r2SCAN gives a (11-20) film of SrCaRhGa (about 11 Å thick (on the ordered crystal's own axes)) an electronic density of states near the Fermi level (within about 0.2 eV) of 0.640 states/eV per atom.